crystal, space group, case, functional, surface formation energy [J m⁻²]
InGaS3, R3c, "(11-20) surface, 12.7 Å film", PBEsol, 0.26